## Ir$_{5}$Rh$_{4}$ (I4/mmm, tetragonal)
DFT-r2SCAN results
N(E$_{F}$) including spin-orbit coupling: 0.92 per eV per atom
cohesive energy including spin-orbit coupling: 5.92 eV atom⁻¹

## InAu$_{4}$Ca (Cmcm, orthorhombic)
DFT-r2SCAN results
N(E$_{F}$) including spin-orbit coupling: 0.31 per eV per atom

## V2W7 (P-3m1)
DFT-r2SCAN results
N(E$_{F}$) including spin-orbit coupling: 0.37 per eV per atom
cohesive energy including spin-orbit coupling: 7.02 eV atom⁻¹

## SnTl$_{5}$Ca$_{6}$ (Cmmm, orthorhombic)
DFT-r2SCAN results
N(E$_{F}$) including spin-orbit coupling: 0.47 per eV per atom

## SnIr$_{2}$Y$_{2}$ (C2/c, monoclinic)
DFT-r2SCAN results
N(E$_{F}$) including spin-orbit coupling: 0.67 per eV per atom

## Sc2RhPt (Fm-3m)
DFT-r2SCAN results
N(E$_{F}$) including spin-orbit coupling: 0.57 per eV per atom
cohesive energy including spin-orbit coupling: 5.77 eV atom⁻¹

## Tl2USbTe4 (P2/m)
r2SCAN+rVV10 results
N(E$_{F}$) including spin-orbit coupling: 0.16 per eV per atom

## Al$_{5}$Ir$_{3}$La (Pnma, orthorhombic)
DFT-r2SCAN results
N(E$_{F}$) including spin-orbit coupling: 0.42 per eV per atom
cohesive energy including spin-orbit coupling: 5.48 eV atom⁻¹

## Zn$_{2}$AuY$_{5}$ (I4/mcm, tetragonal)
DFT-r2SCAN results
N(E$_{F}$) including spin-orbit coupling: 0.99 per eV per atom

## IrTaLa (P4/nmm, tetragonal)
DFT-r2SCAN results
N(E$_{F}$) including spin-orbit coupling: 0.72 per eV per atom
cohesive energy including spin-orbit coupling: 6.52 eV atom⁻¹

## ZrHf$_{5}$N$_{5}$ (C2/m, monoclinic)
DFT-r2SCAN results
N(E$_{F}$) including spin-orbit coupling: 0.29 per eV per atom
cohesive energy including spin-orbit coupling: 7.17 eV atom⁻¹

## PtMo$_{5}$Nb$_{6}$ (Immm, orthorhombic)
DFT-r2SCAN results
N(E$_{F}$) including spin-orbit coupling: 0.47 per eV per atom